First-principles data

According to HISS, S on O's site next to interstitial Li in α-quartz SiO2 in P3221 (net spin 1 μB at charge 0 and 0 μB at charge -1) (remark: one charge is never the lowest (negative U); such values missed their lab check) has an Eem for electron capture at q = 0 (vertical, if radiative) of 0.71 eV, a vertical photoionization energy for electron emission from charge state -1 of 5.13 eV, a vertical PL energy, valence band hole captured by the defect at q = -1 of 3.84 eV and a Franck-Condon photoionization energy for hole release from charge 0 of 8.27 eV.

At the DD-r2SCAN level, a pair made of a Si-site vacancy and B incorporated on the C sublattice (V_Si–B_C) in 4H-SiC (at the h site of Si and the k site of C, spin moment 2 μB in charge state -1 and 1 μB in charge state -2) (remark: the same atoms are lower as another defect; such values missed their lab check) shows an Eem for electron capture at q = -1 (vertical, if radiative) of 0.58 eV, a vertical photoionization energy for electron emission from charge state -2 of 1.31 eV, a vertical PL energy, valence band hole captured by the defect at q = -2 of 2.19 eV and a Franck-Condon photoionization energy for hole release from charge -1 of 2.92 eV.

At the r²SCAN level, a pair made of Ta incorporated on the Hf sublattice and N incorporated on the O sublattice (Ta_Hf–N_O) in m-HfO2 (O site in a shell of 3 Hf, mean radius 2.08 Å, charge states +2 and +1 with net moments of 0 μB and 1 μB respectively) (remark: one charge is never the lowest (negative U); such energies were too low in their lab check) shows an Eem for electron capture at q = +2 (vertical, if radiative) of 0.36 eV.

At the DD-r2SCAN level, a pair made of H at an interstitial site and W incorporated on the Hf sublattice (H_i–W_Hf) in ordered Hf0.5Zr0.5O2 in #7 (spin-polarized, total moment 0 μB at charge state +3 and 1 μB at charge state +2) (remark: the pair isn't bound at some charges; the host also self-traps holes; such values missed their lab check) shows a vertical PL energy, valence band hole captured by the defect at q = +2 of 2.17 eV and a Franck-Condon photoionization energy for hole release from charge +3 of 4.21 eV.